Computed values

RPBE//rev-vdW-DF2 run on bond scission of adsorbed NH2N that gives NH2* and N* on ruthenium (0001) finished: activation barrier from the adsorbed reactant = 0.48 eV
rev-vdW-DF2 run on dissociation of adsorbed H2 into 2 H adatoms on Mo(110) with CO preadsorbed at 12.5 nm⁻², 1.12 nm² cell (remark: this method missed its lab check on clean surfaces' barriers) finished: activation barrier from the adsorbed reactant = 0.79 eV, reverse activation barrier from the separately adsorbed products = 1.06 eV, energy of the transition state relative to the gas-phase reactant = 0.74 eV
RPBE//rev-vdW-DF2 run on CHNH* → CNH* + H* on the Al-terminated θ-CuAl2(001) surface finished: activation barrier from the adsorbed reactant = 1.59 eV
RPBE//rev-vdW-DF2 run on the reaction cyclo[CH(O)CHCHCHCHCH]* → C6H6* + O* on Rh(111) finished: activation barrier from the adsorbed reactant = 0.79 eV
r2SCAN+rVV10//rev-vdW-DF2 run on the reaction AlH2(CH2CHCH2)* → AlH(CH2CHCH2)* + H* on Al/Ni-terminated NiAl(110) (remark: the same calculation in rev-vdW-DF2 missed its lab check) finished: activation barrier from the adsorbed reactant = 0.03 eV, energy of the transition state relative to the gas-phase reactant = -2.42 eV
RPBE//rev-vdW-DF2 run on bond scission of adsorbed CH2COH that gives CH2CO* and H* on iridium (111) finished: activation barrier from the adsorbed reactant = 0.69 eV
optB88-vdW//rev-vdW-DF2 run on dissociation of adsorbed SiClI3 into SiClI2* and I* on Si-terminated Mo3Si(110) (remark: the same calculation in rev-vdW-DF2 missed its lab check; the barrier may be too low, as DFT didn't follow the whole path) finished: activation barrier from the adsorbed reactant = 0.15 eV, energy of the transition state relative to the gas-phase reactant = -2.28 eV
rev-vdW-DF2 run on elementary step CHNH* → CNH* + H* on the Si-terminated (011) surface of PtSi (axes b < a < c) (remark: this method missed its lab check) finished: activation barrier from the adsorbed reactant = 1.49 eV
RPBE//rev-vdW-DF2 run on the reaction SiClOC(CH3)(CHC(CH3)(O))* → acac* + SiCl* on Si-terminated IrSi(011) (axes b < a < c), acac: acetylacetonate finished: activation barrier from the adsorbed reactant = 0.97 eV
r2SCAN+rVV10//rev-vdW-DF2 run on SiH3N(CH3)2* → N(CH3)2* + SiH3* over Ni-terminated δ-Ni2Si (100) (b < a < c) (remark: the same calculation in rev-vdW-DF2 missed its lab check; it probably has a faster way to split) finished: activation barrier from the adsorbed reactant = 0.93 eV, energy of the transition state relative to the gas-phase reactant = -1.62 eV
rev-vdW-DF2 run on reaction SiBr* → Br* + Si* on Si-terminated TaSi2(10-12) (remark: this method missed its lab check; the saddle has no imaginary mode on a rigid slab; an earlier saddle may be higher) finished: activation barrier from the adsorbed reactant = 0.51 eV
RPBE//rev-vdW-DF2 run on the reaction Ta(CH3)Cl* → TaCl* + CH3* on N-terminated ε-TaN(10-11) finished: activation barrier from the adsorbed reactant = 0.69 eV
optB88-vdW//rev-vdW-DF2 run on cleavage of hydrogen from surface-bound SiHI3, with SiI3 and H both staying adsorbed, on tetragonal WSi2(112) terminated by silicon (remark: the same calculation in rev-vdW-DF2 missed its lab check; a pose with a barely broken bond is lower; further bonds break past the saddle) finished: activation barrier from the adsorbed reactant = 0.27 eV
r2SCAN+rVV10//rev-vdW-DF2 run on SiI* + * → I* + Si* on Cu(111), with * a surface site (remark: the same calculation in rev-vdW-DF2 missed its lab check; the saddle is mainly another motion than the bond's breaking) finished: activation barrier from the adsorbed reactant = 0.22 eV
rev-vdW-DF2 run on the reaction SiH3* → SiH2* + H* on Si-terminated NiSi2(111) (remark: this method missed its lab check) finished: activation barrier from the adsorbed reactant = 0.74 eV
r2SCAN+rVV10//rev-vdW-DF2 run on elementary step SiClF* → SiF* + Cl* on Si-terminated MoSi2(10-11) (hexagonal phase) (remark: the same calculation in rev-vdW-DF2 missed its lab check; the surface itself rearranges) finished: activation barrier from the adsorbed reactant = 0.46 eV
optB88-vdW//rev-vdW-DF2 run on scission of surface-bound TiH(NH) into surface-bound TiH and NH on the N/Ti termination of TiN(100) (remark: the same calculation in rev-vdW-DF2 missed its lab check) finished: activation barrier from the adsorbed reactant = 2.45 eV
rev-vdW-DF2 run on the reaction TiCl2* → TiCl* + Cl* on Si/Ti-terminated C54-TiSi2(131) (axes a < b < c) (remark: this method missed its lab check; the saddle has no imaginary mode on a rigid slab) finished: activation barrier from the adsorbed reactant = 1.15 eV
optB88-vdW//rev-vdW-DF2 run on the reaction CH3C(CH2)CH2* → CH3C(CH)CH2* + H* on Al-terminated RuAl(100) (remark: the same calculation in rev-vdW-DF2 missed its lab check) finished: activation barrier from the adsorbed reactant = 1.52 eV
rev-vdW-DF2 run on bond scission of adsorbed CH3N(C)CH2CH(CH3)O that gives CH3N(C)CH2CH(CH2)O* and H* on nickel (111) (remark: this method missed its lab check) finished: activation barrier from the adsorbed reactant = 1.22 eV
RPBE//rev-vdW-DF2 run on reaction Sc(acac)2* → Sc(CH3C(O)CHC(CH2)O)(acac)* + H* on Al/Sc-terminated Al3Sc(111), acac: acetylacetonate finished: activation barrier from the adsorbed reactant = 0.30 eV
RPBE//rev-vdW-DF2 run on dissociation of adsorbed Al(CH3)Br into Al(CH3)* and Br* on Al-terminated Al3Ti(110) finished: activation barrier from the adsorbed reactant = 0.13 eV
RPBE//rev-vdW-DF2 run on reaction Ru(Me-amd)(CO)2* → Ru(CO)2* + Me-amd* on Ru/Si-terminated CsCl-type RuSi(110), Me-amd: N,N'-dimethylacetamidinate (remark: the saddle has no imaginary mode on a rigid slab; the surface itself rearranges) finished: activation barrier from the adsorbed reactant = 0.37 eV
RPBE//rev-vdW-DF2 run on CHCC(ads) → CH(ads) + C2(ads) on Al3Ta(110) with Al termination finished: activation barrier from the adsorbed reactant = 2.07 eV